Simulation summary

Compound  Symmetry  Case  Functional  Remark  Energy of formation [eV]
trigonal TiPt4S4Se6  P3m1, #156  neutral platinum on the selenium site (site 3 of 6), 45-atom cell, from the pure elements  SevenNet-0 (machine-learned potential)  doubtful: it includes the strain energy of another functional's geometry  0.86
monoclinic BaLaAgS3  C2/m, #12  neutral barium on the lanthanum site, 36-atom cell, from the pure elements  vdW-DF2  doubtful: it includes the strain energy of another functional's geometry  2.13
triclinic Rh2Ga5  P-1, #2  neutral gallium on the rhodium site, 28-atom cell, Rh-rich  PBEsol  -  3.32
CaMg3O4  Pmmm  neutral O vacancy (site 2 of 3), 32-atom cell, from the pure elements  SevenNet-l3i5 (machine-learned potential)  -  6.84